Computed values

We ran r2SCAN+U on LiFeSiO4 in Pc and found that its degree of spin polarisation of a current flowing in the best direction is 0.0 %, its maximum altermagnetic splitting ΔE_max is 0.00 eV, its avg. altermagnetic splitting ΔE_avg is 0.000 eV and its E(lowest non-altermagnetic order) − E(lowest altermagnetic order) is -0.8 meV per magnetic atom.
When KCo₃GeAs₂ in Fmmm is calculated with r2SCAN meta-GGA, the formation energy per atom is -0.2 eV/atom.